Computed values

## O13 Si4 V2 (C2, monoclinic)
r²SCAN+U results
ΔV/V0 on Li insertion: -5.2 %
average Li insertion potential vs. Li metal: 3.04 V
energy above competing phases after full Li insertion: 54 meV atom⁻¹
lithium uptake in atoms per formula unit: 2
average binding energy per Li atom in the voids: 3.04 eV